formula & symmetry & method & remark & formation enthalpy [eV per atom] \\
\hline
ordered K$_{0.5}$Li$_{0.5}$TaO$_{3}$ & R3, #146 & SevenNet-l3i5 (machine-learned potential) & - & -2.66 \\
ordered Sc$_{0.5}$Al$_{0.5}$N & P$\bar{6}$m2, #187 & PET-OMat-S (machine-learned potential) & - & -1.45 \\
NbTi$_{2}$CN$_{2}$ & P3m1, #156 & DFT-PBE & doubtful: it includes the strain energy of another functional's geometry & -1.30 \\
Li2CrFeO4 & I-4m2 & DFT-PBE & - & -1.77 \\
SrLuCuS3 & Cmcm & DFT-PBE & doubtful: it includes the strain energy of another functional's geometry & -1.68 \\
DyFe3Ge2 & P6/mmm & DFT-PBE & - & -0.36 \\
AuNaSe & P4/nmm, #129 & LAK & doubtful: the cell isn't fully relaxed & -0.53 \\
ordered AlTe$_{0.25}$Se$_{0.25}$S$_{0.5}$ & P3m1, #156 & PBE+D3(BJ) & - & -0.64 \\